Simulation summary

Calculations on rock salt YN (No. 225) (+1% axial strain in the [001] direction) with DFT-HSE06 yield a theoretical bandgap of 1.1 eV. As measured, unstrained YN (Fm-3m) has a band gap of 1.5 eV.